Computed values

In₂Al₂P₃Sb (Amm2), Ima2 atomic arrangement | PW91 | mean electron mass: 0.12 electron masses
WAs₂O₇ (P2₁/c) | DFT (PBEsol) | mean electron mass: 1.11 electron masses
Li₂NbAsO₆ (R3), +3% axial strain in the [0001] direction | DFT (PBE) (remark: doubtful) | mean electron mass: 1.06 electron masses
barium strontium hafnium oxide BaSrHf₂O₆ (P4/mmm), -1% axial strain in the [110] direction | RPBE | mean electron mass: 0.50 electron masses
anatase-type SnO₂ (I4₁/amd) | DFT (PBE) | mean electron mass: 0.21 electron masses [experimental value: SnO2 (P42/mnm): electron mass 0.3 m_e (density-of-states)]
hexagonal CdS | DFT (PBE) | mean electron mass: 0.12 electron masses [experimental value: electron mass 0.21 m_e (wurtzite, 300 K)]
MgZnSn2O6 (R3) | DFT (r2SCAN) | mean electron mass: 0.27 electron masses
Al₅PAs₄ (R3m), +1% (0001) biaxial strain | vdW-DF-cx | mean electron mass: 0.33 electron masses
In₂ClI (Amm2), +3.6% (001) biaxial strain, out-of-plane dimension fixed | DFT (LDA) | mean electron mass: 0.28 electron masses
ZrSSe, isolated sheet | DFT (PBEsol) (remark: doubtful) | mean electron mass: 0.40 electron masses
Bi2Se3, sheet | r²SCAN+D3(BJ) | mean electron mass: 0.17 electron masses
hafnium titanium oxide HfTiO₄ (Pc), +0.75% axial strain in the [001] direction | DFT (r2SCAN) (remark: doubtful) | mean electron mass: 2.69 electron masses
potassium lithium tantalum oxide KLiTa₂O₆ (R3) | DFT (PBEsol) | mean electron mass: 0.71 electron masses
AgAl5S8 (F-43m), at 3 GPa | DFT (PBE) | mean electron mass: 0.23 electron masses
ZrO2 (Pca21), -2% biaxial strain in the (001) plane | r²SCAN+rVV10 | mean electron mass: 1.16 electron masses
Sn₂GeSiO₈ (Cmm2) | DFT (PBE) | mean electron mass: 0.22 electron masses
BaSrZrSnO₆ (P4/nmm) | DFT (r2SCAN) (remark: doubtful) | mean electron mass: 0.50 electron masses
CaGaSnH (P3m1) | DFT (PBE) (remark: doubtful: the gap is so narrow that the bands may be inverted) | mean electron mass: 0.19 electron masses
lithium silver indium sulfide LiAgIn₂S₄ (I-4) | DFT (PBEsol) | mean electron mass: 0.18 electron masses
zirconium platinum sulfide ZrPtS₄ (P2/m) | LDA (VWN) | mean electron mass: 0.40 electron masses
magnesium zinc oxide MgZnO₂ (Pm), +2% (010) biaxial strain, out-of-plane dimension fixed | vdW-DF-cx | mean electron mass: 0.25 electron masses
Bi2ScAlO6 (P4/mmm), at 6 GPa | DFT (PBE) | mean electron mass: 0.17 electron masses
AgGaSSe (Pc), ordering with P1 symmetry, 50% of pairs unlike | DFT (r2SCAN) | mean electron mass: 0.12 electron masses
HfSi₃O₈ (C2) | DFT (PBE) | mean electron mass: 0.62 electron masses
TiSi₂GeO₈ (P-1), at a pressure of 4 GPa | DFT (r2SCAN) (remark: doubtful) | mean electron mass: 2.28 electron masses
GaBP2 (P-6m2) | rSCAN | mean electron mass: 0.36 electron masses
alpha-Si3N4 (P31c), +2.4% uniaxial strain along [0001], other dimensions held | GFN1-xTB (tight binding) | mean electron mass: 0.98 electron masses [experimental value: Si3N4 (amorphous): electron mass 0.5 m_e (film, approximate value)]
beryllium cadmium zinc selenide BeCd₂ZnSe₄ (Pm) | DFT (PBEsol) | mean electron mass: 0.10 electron masses
YLuTa2O8 (C2), +1.2% biaxial strain in the (001) plane | DFT (PBE) (remark: doubtful) | mean electron mass: 1.45 electron masses
WMo₃S₃Te₅ (Cm) | SCAN | mean electron mass: 0.61 electron masses
CsInP₂S₆ (Imm2) | DFT (PBEsol) | mean electron mass: 0.75 electron masses
Sn₄Se₅S₃ (Cm), -2% (010) biaxial strain | DFT (r2SCAN) | mean electron mass: 0.35 electron masses